First-principles data

SnSi₅ [P3̄m1] was studied in DFT (LDA), where its average DOS within approximately ±0.4 eV of the Fermi level equals 0.102 states/eV per atom. Within DFT (LDA), TiTaSi₄ [Amm2] is found to have an average DOS within approximately ±0.4 eV of the Fermi level of 0.426 states/eV per atom. Within MACE-MPA-0 (machine-learned potential), a neutral Li interstitial defect in InAlS₃ [P6₃/mmc] (30-atom cell, from the pure elements) is found to have a formation energy E_f of -0.79 eV. The (0001) surface of hexagonal-diamond Ge [P63/mmc] (6.7 Å film, hydrogen-capped) was studied in DFT-HSE06, where its E_vac − E_VBM equals 4.93 eV. A substitutional Zr impurity at the Hf site in MoSi2-type Hf₂Cu [I4/mmm] (1 in 18) was studied in DFT-PBEsol (remark: doubtful: it includes the strain energy of another functional's geometry), where its substitutional energy equals 0.03 eV. Os₄GeSn₃ [R3] was studied in SCAN, where its computed band gap equals 0.18 eV. cubic SrF2 [Fm-3m] was studied in DFT-PBEsol, where its lattice constant a equals 5.767 Å, its calculated density equals 4.349 g/cm³, its average nearest-neighbour interatomic distance equals 2.497 Å and its minimum nearest-neighbour distance equals 2.497 Å. In experiments on it, a = 5.8 Å (fluorite type) and the density is 4.24 g/cm³ (fluorite). A substitutional Sb impurity at the Pb site (next to 13 Li and 1 Pb) in Li₇Pb₂ [Cmmm] (1 in 8) was studied in PET-MAD-S 1.6 (machine-learned potential), where its substitutional energy equals -1.27 eV. The (001) surface of SnS₂ (tin disulfide) [Fd3̄m] (7.8 Å film) was studied in DFT-PBE (remark: doubtful: it includes the strain energy of another functional's geometry), where its surface energy per unit area equals 0.28 J m-2. A 2D slab of SnC (tin carbide) was studied in DFT-HSE06, where its CBM depth below vacuum equals 2.94 eV. A substitutional Ga impurity at the Mn site in MnS (manganese sulfide) [R3̄m] (1 in 14) was studied in DFT-r2SCAN, where its lattice constant a equals 3.652 Å, its unit-cell parameter c equals 8.959 Å, its ⟨d⟩ from the doped site to its 6 NNs equals 2.600 Å and its lattice volume change on a per-atom basis equals 0.176 %. The (010) surface of PdAuSn8 [C222] (5.8 Å film) was studied in DFT-r2SCAN (remark: doubtful: it includes the strain energy of another functional's geometry), where its surface energy per unit area equals 0.34 J m-2. The (100) surface of InAl4P3As2 [Imm2] (6.0 Å film) was studied in DFT-PBEsol, where its E_vac − E_VBM equals 5.31 eV. Within SevenNet-l3i5 (machine-learned potential), MnZnOTe [P3m1] is found to have a GH of 14.09 GPa, a Young's modulus (Voigt–Reuss–Hill average) of 38.55 GPa, a single-crystal elastic constant C11 of 72.53 GPa, a single-crystal elastic constant C12 of 43.33 GPa, a single-crystal elastic constant C13 of 33.36 GPa and a single-crystal elastic constant C33 of 73.29 GPa. Within DFT-PBEsol, a substitutional Ag impurity at the Ru site in marcasite-type ruthenium diantimonide (1 in 8) (remark: doubtful) is found to have a total magnetic moment per cell of 0.001 μB and a max. atomic spin moment ms of 0.000 μB. Within DFT-r2SCAN, the (010) surface of Ca₂CuO₃ (dicalcium cuprate) [Immm] (7.6 Å film) is found to have a CBM depth below vacuum of 3.38 eV.